Simulation summary

* gaseous Ru(OH)2F3: PW6B95-D3(BJ)//ωB97X-D3(BJ) energy of the quartet relative to the doublet 21.5 kJ/mol